Computed values

crystal, space group, case, method, result
4H-SiC, "P6₃mc, no. 186", "Ga_Si (site 2 of 2), on 1 of 16 sublattice sites", r²SCAN, a 3.084 Å; c-axis lattice parameter 10.15 Å; ΔV_atom/V_atom 1.252 %
B1 InN, -, -, GGA-PBEsol, a 4.650 Å